KMnTe2 in I-4m2
functional: vdW-DF-C09
theoretical Eg: 0.00 eV

AgCuAl in P21/m, (010) face, 6.6 Å film
functional: GGA-PBEsol
theoretical Eg: 0.00 eV